Formula, Symmetry, System, Theory, Result
cubic magnesium silver phosphide MgAgP, P-43m, -, DFT-r2SCAN, volumetric mass density 4.99 g/cc; energy above the lowest-energy combination of other phases 154 meV atom⁻¹; cohesive energy 2.98 eV per atom
CsGaBr4, Pnma, -, DFT-r2SCAN, net magnetic moment μ 0.00 μB per atom
3R-AgRhO2, -, -, DFT-PBEsol, average volume per atom 12.5 Å3/atom
orthorhombic ordered Hf0.5Zr0.5O2, Pmma, -, PBE0, average volume per atom 14.1 Å3/atom
orthorhombic indium sulfide In4S3, Pnnm, -, DFT-r2SCAN, high-frequency dielectric constant ε_∞ (r2SCAN) 9.85
hexagonal Lu-Pt-Sn compound LuPtSn(30-32) slab, P-62m, -, DFT-r2SCAN, work function Φ 3.99 eV
trigonal Si6As8Se3, P31m, -, "HSE06 with spin-orbit coupling where it matters, over all directions", electron effective mass 0.37 m_e
orthorhombic strontium gallate (SrGa2O4), Pmmn, -, PBE0, net magnetic moment μ 0.00 μB per atom
Ra3SnS, Pnma, -, DFT-r2SCAN, shear modulus 12 GPa; Young's modulus 31 GPa
orthorhombic cobalt chromium oxide Co4Cr2O9, Pbcn, -, DFT-r2SCAN, bulk modulus B 264 GPa
orthorhombic Na2Ca(O2)2, Immm, -, DFT-HSE06, calculated minimum vertical gap between the valence and conduction bands 3.95 eV
YScB2N4, R-3m, temperature: 300, DFT-HSE06, "lattice thermal conductivity along the c axis at 300 K (BTE, HSE06) 27.00 W m-1 K-1"